According to ωB97M(2)//PBE0-D3(BJ), the gas-phase reaction MoO2Cl2 → MoOCl2 + O (remark: not checked against measurements) has a reaction enthalpy for bond cleavage at 298 K of 609.4 kJ/mol.
According to r2SCAN, a Ga atom (bonded to 4 O; 3.72 Å from the defect) at an O vacancy (charge 0; the missing O was bonded to 2 In, 1 Ga and 1 Zn; nearest metals Ga at 1.7 Å, Zn at 1.7 Å, In at 2.5 Å, In at 3.0 Å and Ga at 3.5 Å) in amorphous InGaZnO_x (In/Ga/Zn molar ratio 5/1/3) (remark: such values missed their lab check; a learned potential made the glass) has a quadrupole interaction constant C_Q of the ⁷¹Ga nucleus of 10.5 MHz and an electric field gradient asymmetry parameter of 0.73.
According to r2SCAN, an O atom (bonded to 1 In and 2 Ga; to 1 In, 2 Ga and 1 Zn without the defect; 2.48 Å from the defect) at an O vacancy (charge +2; the missing O was bonded to 2 In, 1 Ga and 1 Zn; nearest metals Zn at 2.5 Å, In at 2.5 Å, Ga at 2.7 Å, In at 2.8 Å and Zn at 3.1 Å) in InGaZnO₄ (amorphous) (remark: not checked against measurements; a learned potential made the glass; without the cell's charged background, about 0.2 eV higher per unit of positive charge; with the core hole its sign may differ) has a ΔE_B(O 1s, initial state) with respect to the pristine-film O average of 0.39 eV and an initial-state contribution to the O 1s binding energy shift, referenced to the same atom with no defect present of -0.01 eV.
According to optB88-vdW//rev-vdW-DF2, the bond scission of adsorbed SiHOH that gives OH* and SiH* on Si-terminated MoSi₂(112) with the tetragonal crystal structure (remark: not checked against measurements; the surface itself rearranges) has a ΔE_rxn (species adsorbed separately) of -0.22 eV.
According to HSE06 on r2SCAN geometries, an O atom (bonded to 1 In and 2 Ga at 1.82 to 2.15 Å) in amorphous In-Ga mixed oxide with a molar In-to-Ga ratio of 1:1 (defect-free quenched configuration #4) (remark: such values missed their lab check; a learned potential made the glass) has a ¹⁷O QCC (C_Q) of 5.60 MHz.
At the PBEsol on HSE06 geometries level, F on O's site next to interstitial N in monoclinic HfO2 (P21/c) (charge +1, spin 1/2, on the O site with 3 Hf at a mean 2.08 Å, about C1 symmetry, nucleus: Hf with 7 O at 2.04 to 2.31 Å and 1 N at 2.78 Å, 2.78 Å from the atom with the most spin) (remark: this charge is never the stable one; the isotropic part lacks core polarization) shows a Hf-177 isotropic HFCC of 1.53 MHz and a ¹⁷⁷Hf anisotropic hyperfine parameter b (A∥ = a + 2b) of 0.79 MHz.
At the ωB97M-V//ωB97X-D3(BJ) level, the gas-phase dissociative ionization e⁻ + Co(MeCp)2 → Co(MeCp)⁺ + MeCp + 2 e⁻ (remark: not checked against measurements) shows a 0 K thermochemical limit for the reaction of 10.15 eV.
At the r2SCAN+rVV10 level, the reaction RuCpEt(CO)2 → Ru(C5H5)Et(CO)* + CO (RuCpEt(CO)2 = dicarbonyl(cyclopentadienyl)(ethyl)ruthenium) on OH-terminated a-WO₃ (4.1 OH/nm²) as a model for tungsten native oxide (surface cell area 1.46 nm²) (remark: not checked against measurements; may be too low, as electrons probably enter the slab's coarsely sampled conduction band; one patch of a glass that a learned potential made) shows an E(adsorbed products) − E(separated reactants) of 0.81 eV, a ΔE_r for non-interacting reactants going to non-interacting products of 0.99 eV and an energy required to desorb the gaseous product of 0.17 eV.
According to r2SCAN+rVV10, the band of the antisymmetric Si-O stretch of O bonded to two Si (one mode per cell) at the reacting site after the step O-H* + SiMe3Cl → O-SiMe2Cl* + CH4 on amorphous SiO₂ with 4.1 OH/nm² (1.5 nm² surface cell) (remark: not checked against measurements; one small patch, and a learned potential made the glass; the product may have lower forms) has an infrared intensity per cell for polarization perpendicular to the surface of 220 km/mol.
At the PBE0-D3(BJ) on r2SCAN+rVV10 geometries level, one Xe atom in amorphous phase of Si₄O₅N₂ (site of lowest insertion energy in one supercell, nearest atom of the unperturbed glass 2.83 Å from its center, tightest contact Xe–O 3.00 Å) (remark: not checked against measurements; a learned potential made the glass) shows an incorporation energy relative to the isolated gas species (negative if bound) of 0.30 eV.
At the PBE0-D3(BJ)//ωB97X-D3(BJ) level, the gas-phase dissociation NbOBr → NbBr + O (remark: not checked against measurements) shows a BDE(0 K) of 7.28 eV.
At the r2SCAN+rVV10 level, Mn on W's site beside a vacancy of S in free-standing monolayer 2H-WS2 (remark: not checked against measurements) shows a formation energy when neutral (from α-Mn, bcc W and α-S) of 3.97 eV.
At the ωB97M-V//ωB97X-D3(BJ) level, the gas-phase dissociation AsMe⁻ → As + CH3⁻ (remark: not checked against measurements) shows a dissociation energy at 0 K of 3.07 eV.
At the PBEsol level, rutile-structured TiO₂ with 1 magnesium substituted for titanium and 1 missing oxygen atom per 8 formula units ((110) epilayer commensurately strained on MoO₂, most stable atomic arrangement identified, sp. gr. P1) (remark: not checked against measurements; for one orientation of the dopants) shows a lowest Γ-point optical phonon frequency (23-atom cell, no LO-TO splitting) of 80 cm-1 and an ω_max(Γ) (optical modes, 23-atom cell, no LO-TO splitting) of 879 cm-1.
According to rev-vdW-DF2, FeB-type HfSi (Pnma) has a formation enthalpy at 298 K including harmonic vibrational contributions of -0.797 eV atom⁻¹.
According to HSE06 on r2SCAN geometries, the antiphase boundary on (110) in zinc sulfide (F4̄3m) (after lateral rigid-body translation from the ideal structure, 2% in-plane biaxial tensile strain, fault spacing 30 Å) (remark: not checked against measurements) has a calculated narrowing of the energy gap E_g of 1.590 eV, a VBM shift relative to the perfect crystal of 1.366 eV, a conduction band offset relative to the perfect crystal (positive upward) of -0.224 eV and a calculated bandgap of the fault-free crystal of 3.118 eV.
At the harmonic transition-state theory on RPBE//rev-vdW-DF2 level, the Ir(111) surface reaction cyclo[CH₂CH₂CH₂CHCH₂CH₂CHCH]* → 1,5-cyclooctadiene* + H* (cod: 1,5-cyclooctadiene) shows a 200 °C forward rate constant, log10(k/s⁻¹) of 5.5, a 300 °C forward rate constant, log10(k/s⁻¹) of 6.9, a 400 °C forward rate constant, log10(k/s⁻¹) of 7.9 and a 300 °C reverse rate constant per site at unit coverages, log10(k/s⁻¹) of 5.8.
According to scalar-relativistic Hartree-Fock, an isolated pair of neutral Rb and Pd atoms (lowest electronic state found, relative to the separate atoms) (remark: not checked against measurements) has a potential energy of interaction with the atoms 0.7 Å apart of 845.9 eV, a potential energy of interaction with the atoms 0.8 Å apart of 520.2 eV, a potential energy of interaction with the atoms 0.9 Å apart of 317.2 eV, a potential energy of interaction with the atoms 1 Å apart of 194.7 eV, a potential energy of interaction with the atoms 1.1 Å apart of 121.8 eV and a potential energy of interaction with the atoms 1.2 Å apart of 77.64 eV.
At the harmonic transition-state theory on optB88-vdW//rev-vdW-DF2 level, the reaction Ti(N(CH3)2)* + H* → Ti* + HN(CH3)2* on Si-terminated TiSi(210) (axes b < c < a) (remark: the same calculation in rev-vdW-DF2 missed its lab check on barriers; the saddle is only one stage's, and another may be higher; DFT didn't follow the whole path) shows a log10 of the forward rate constant in s⁻¹ at 200 °C, per site at unit coverages of -3.4, a log10 of the forward rate constant in s⁻¹ at 300 °C, per site at unit coverages of -0.6, a log10 of the forward rate constant in s⁻¹ at 400 °C, per site at unit coverages of 1.4 and a 300 °C reverse rate constant per site at unit coverages, log10(k/s⁻¹) of 5.8.
According to CCSD(T)//ωB97X-D3(BJ), gaseous Pd(OH) (name: hydroxopalladium) (remark: not checked against measurements) has a first vertical ionization energy of 9.10 eV, an adiabatic ionization energy of 9.01 eV, a VEA of 1.47 eV, an adiabatic electron affinity of 1.50 eV and an anion vertical detachment energy of 1.54 eV.
According to r2SCAN+rVV10 with HSE06 band edges, a Ti interstitial defect (Tiᵢ) in indium phosphide (remark: a lower state may be missing; an unsure finite-size correction; such peaks were too low in GaN) has an emission maximum assuming radiative electron capture by a center of charge +3 of 0.75 eV.
At the ωB97M(2)//PBE0-D3(BJ) level, the gas-phase reaction AlCl3(AsH3) → AlCl3 + AsH3 (remark: this method missed its lab check) shows a reaction enthalpy for bond cleavage at 298 K of 61.0 kJ/mol.
At the r2SCAN-D4//PBE0-D3(BJ) level, the gas-phase reaction W(OtBu)5 → W(OtBu)4 + OtBu (remark: not checked against measurements) shows a reaction enthalpy for bond cleavage at 298 K of 278.8 kJ/mol.
At the HSE06 on r2SCAN+rVV10 geometries level, oxygen-deficient antipolar Pbca ZrO₂ with cation fractions of 3.12% La and 3.12% Ga compensated by vacancies at 1.56% of the oxygen positions (zero stress, one Zr₃₀LaGaO₆₃ special quasirandom structure (SQS)) (remark: not checked against measurements) shows a shift of the highest occupied level from its position in the polar Pca2_1 phase, using anion alignment of -0.07 eV and a conduction-band-minimum shift from the polar Pca21 phase's value, anion-aligned of 0.13 eV.
According to optB88-vdW//rev-vdW-DF2, SiI4 adsorbed on Ru/Si-terminated CsCl-type RuSi(110) (remark: the same calculation in rev-vdW-DF2 missed its lab check; a pose with a barely broken bond is lower; some starts fell apart, so it may be short-lived) has an adsorption energy (negative values indicate binding) of -1.36 eV and a ΔE_form with HI, SiH₄ and H₂ gases as the energy reference of -4.10 eV.
At the r2SCAN level, Ta at the coincidence interface of Cu(111) with bcc Ta(110) (most stable site, one solute atom per 0.78 nm², matched at 14:10 surface cells, rotated by 10.2°, Ta strained by 3.1% and -2.7%) (remark: an idealized interface, with no sites tried inside the Ta) shows a d_min(Ta-Cu) at the Ta solute of 2.57 Å, a minimum Ta-Ta distance from the solute of 2.67 Å, a Ta solute charge from Bader analysis of 0.80 e and an atomic volume of the Ta solute (Voronoi) of 14.0 Å3.
At the r2SCAN level, an extra La atom in amorphous W2N (relaxed from the largest voids, mean over sites) (remark: a learned potential made the glass) shows an atoms-in-molecules (AIM) charge on La at the saddle of the easiest diffusion jump of 1.54 e, a Bader atomic volume of La at the saddle point of the lowest-barrier jump of 18.6 Å3, a local magnetic moment of La at the transition state of the lowest-barrier jump of 0.0 Bohr magnetons and a NN distance of La (saddle point, lowest-barrier hop) of 2.37 Å.
At the transition-state theory on optB88-vdW//r2SCAN+rVV10 (no better than guessing on published processes) level, the initial uptake of (2,4-dimethylpentadienyl)(ethylcyclopentadienyl)ruthenium after the inhibitor aniline (100 Pa; a full layer wherever it stays) on pristine TiN(100) against an amorphous SiO₂ surface carrying 4.1 OH groups per nm² (precursor pressure of 10 Pa) (remark: r2SCAN+rVV10 missed its lab check on sticking probabilities; first steps on ideal surfaces, not a film's selectivity; one patch of a glass that a learned potential made; the limits are for a further step that takes 1 s or no time; the slab has a lower form; this approach missed its lab check on selectivity; uptake on SiO2 is rough; uptake on TiN(100) is rough) shows a lower bound of log10 of the TiN(100)-to-SiO₂ uptake-rate ratio at 150 °C of -63.5 and an upper limit of the base-10 logarithm of the uptake rate on TiN(100) relative to SiO₂ at 150 °C of -59.2.
At the r2SCAN on r2SCAN+rVV10 geometries level, one Kr atom in a-SiN:H ([H] = 20 at.%, cell composition Si₄₄N₆₂H₂₆) (site of lowest insertion energy in one supercell, nearest atom of the unperturbed glass 2.15 Å from its center, tightest contact Kr–H 2.34 Å) (remark: not checked against measurements; the glass is a bond-switching model) shows an incorporation energy relative to the isolated gas species (negative if bound) of 1.05 eV.
At the r2SCAN level, a Zn atom (bonded to 4 O; 3.76 Å from the defect) at an O vacancy (charge 0; the missing O was bonded to 2 In and 1 Ga; nearest metals In at 1.7 Å, In at 1.8 Å, Ga at 2.4 Å, In at 3.0 Å and Ga at 3.4 Å) in amorphous InGaZnO_x (In/Ga/Zn molar ratio 3/2/1) (remark: such values missed their lab check; a learned potential made the glass) shows a QCC C_Q for Zn-67 of 20.8 MHz and an electric field gradient asymmetry parameter of 0.53.
According to rev-vdW-DF2, solid Ga(C7H9N)Cl3 (C7H9N has SMILES Cc1cncc(C)c1) (molecular solid crystallizing in P1̄, primitive cell containing 2 formula units) has a mean Ga–Cl bond distance of 2.182 Å, a mean Ga–N bond distance of 1.984 Å, a closest intermolecular Cl···H contact of 2.81 Å, a closest intermolecular Cl···C contact of 3.40 Å, a closest intermolecular C···H contact of 2.86 Å and a closest intermolecular Ga···Cl contact of 4.16 Å.
At the transition-state theory on HSE06-D3(BJ)//r2SCAN+rVV10 with a ωB97M-V cluster correction level, the reaction Cl(g) + H* → HCl(g) (abstraction by a radical) at a surface Si atom at a step's edge on Si(001)-(2×1):H with non-rebonded SB steps (4.73 nm² supercell) (remark: r2SCAN+rVV10 missed its lab check on barriers; a barrierless path may exist; an electron probably moves on adsorption; other bonds change too; the surface has already gained unpaired spins) shows a log10 of the rate constant in s⁻¹ from the adsorbed state at 400 °C of 5.0, a log10 of the rate constant in s⁻¹ from the adsorbed state at 600 °C of 7.1, a log10 of the rate constant in s⁻¹ from the adsorbed state at 800 °C of 8.4 and a log10 of the rate constant in s⁻¹ from the adsorbed state at 1000 °C of 9.3.